DFT results

crystal  symmetry  functional  formation energy per atom [eV per atom]
cubic Sr3Ir4In4  I-43m, #217  r2SCAN  -0.45
orthorhombic NH4Be(NH3)F3·NH3  P2_12_12_1, #19  r2SCAN+rVV10  -1.17
monoclinic Pd4Au3Ga2  C2/m, #12  r2SCAN  -0.35
monoclinic K2SnP2O7  P2_1/c, #14  r2SCAN  -2.31
triclinic RaS2O7  P-1, #2  r2SCAN  -1.93
C10H4Br4N2  P-1  r2SCAN+rVV10  0.12
triclinic C7H10NO6P  P-1, #2  r2SCAN+rVV10  -0.75
Ba3Pd3Pt  C2/m  r2SCAN  -0.60
rhombohedral Pb2EuI6  R-3m, #166  r2SCAN+rVV10  -1.10
Ce4CBr2Cl3  C2/m  r2SCAN+U  -1.89
monoclinic AuVTe4  P2_1/c, #14  r2SCAN+rVV10  -0.26
tetragonal CuFeAtO6  P4_2nm, #102  r2SCAN+U  -0.72